Calculations on the ThHg2(10-12) surface (P6_3/mmc) with DFT (r2SCAN) yield a surface energy of 1.0 J/m2.
With DFT (r2SCAN), we obtain for Pa2PtAl3 (P6_3/mmc) a density of 10.81 g/cm³, an energy above competing phases of -23 meV/atom, a cohesive energy of 5.54 eV/atom and a states at Fermi level of 0.93 per eV per atom.
With r²SCAN+rVV10, we obtain for L21 YAg2In a net magnetic moment of 0.0 μB/atom.
With DFT (r2SCAN), we obtain for interstitial hydrogen in SrMg6Si2 (P4/mmm) a binding energy of one added H atom of -0.03 eV, a volume that one added H atom takes up of 1.4 Å³ and a change of the cell's net moment with one H atom added of 0.00 μB.
Calculations on Sc5Rh4Ag (P4/mmm) with DFT (r2SCAN) yield a mean energy of a set of vacancies of 1.48 eV.
With hybrid DFT (HSE06), we obtain for Ca23NiGe4O32 (Cmmm) a calculated band gap of 4.2 eV.
Calculations on Li3NiGa (R3m) with DFT (r2SCAN) yield a bulk modulus of 46 GPa.
Calculations on AgCd2InS4 (I-42m) with the study of doping limits (r²SCAN+rVV10, against HSE06's band edges) yield a n-type doping limit below the conduction-band bottom of 0.26 eV and a p-type doping limit above the valence-band top of 0.67 eV.
Calculations on stannite Cu2ZnGeS4 (I-42m) with r²SCAN+rVV10 yield a density of 4.46 g/cm³, an energy above competing phases of -2 meV/atom and a cohesive energy of 3.84 eV/atom. In experiments on it, the density is 4.354 g/cm³ (stannite, 300 K, X-ray).
With r²SCAN+rVV10, we obtain for a neutral vacant indium site in CdInAsS (R3m) (In-rich) a formation energy of 4.0 eV.
Calculations on ordered Mg0.5Cd2.5PCl3 (P-3m1) with r²SCAN+rVV10 yield a bulk modulus of 41 GPa.
With DFT (r2SCAN), we obtain for La3Co2Ga3 (Cmcm) a formation energy of -0.4 eV/atom.
With DD-r²SCANH with spin-orbit coupling, we obtain for ordered Ga0.75Al0.25N (Pm) an excess of the least direct gap over the band gap by DD-r2SCANH of 0.00 eV.
Calculations on CdSnAsP (I2_12_12_1) with r²SCAN with spin-orbit coupling yield a split-off energy of the valence edge in r2SCAN of 0.202 eV, a spin splitting at the valence edge in r2SCAN of 0.000 meV, a linear coefficient of the valence edge's spin splitting in r2SCAN of 0.18 eV Å, a share of Rashba's pattern in the valence edge's spins in r2SCAN of 0.00 % and a share of the valence edge's spins on one axis in r2SCAN of 93 %.
With DFT (r2SCAN), we obtain for the CaB2C6(0001) surface (P6/mmm) a surface energy of 0.8 J/m2.
With DFT (r2SCAN), we obtain for TiS2 (titanium disulphide) (R3m) (no spin) a formation energy of -1.5 eV/atom. In the lab, TiS2 (P-3m1) shows a formation enthalpy of -1.4064 eV/atom (298 K).
Calculations on monoclinic sodium nickel dioxide with DFT-PBEsol yield a formation energy of -1.2 eV/atom.
With r²SCANh, we obtain for FeSi-type RuGe a volume of 14 Å³/atom.
Calculations on the (110) surface of Zr4InN2 (Cmcm) with DFT (r2SCAN) yield a surface energy of 1.7 J/m2.
Calculations on Mn2Fe3Al4 (C2/m) with DFT (r2SCAN) yield a bulk modulus of 110 GPa.
With DFT (r2SCAN), we obtain for interstitial O in TaV5C4 (C2/m) a binding energy of one added O atom of 3.58 eV, a volume that one added O atom takes up of 1.5 Å³ and a change of the cell's net moment with one O atom added of 0.05 μB.
Calculations on Ag8Hg16In7ZrSe32 (P1) with r²SCAN+rVV10 yield a calculated band gap of 0.0 eV.
Calculations on In3Se2 (R-3m) with r²SCAN+rVV10 yield an elongation of the equilibrium shape of 1, a flatness of the equilibrium shape of 1.32, a share of the equilibrium shape on its main form of face of 35 %, a mean surface energy of the equilibrium shape of 0.38 J/m², a formation energy of a 5 nm particle of -0.401 eV per atom and a sphericity of the equilibrium shape of 0.93.
Calculations on the A15 Mo3Pt(111) surface (Pm-3n) with r²SCAN+rVV10 yield a work function of 4.4 eV.